Calculated properties

CAM-B3LYP run on orthorhombic SiS2 (remark: doubtful: it includes the strain energy of another functional's geometry) finished: energy per atom referenced to the I-42d structure = -33.37 meV/atom
r²SCAN+D3(BJ) run on ZnSnAs2 (P-4m2, #115) (remark: doubtful: it includes the strain energy of another functional's geometry) finished: energy per atom referenced to the I-42d structure = 4.51 meV/atom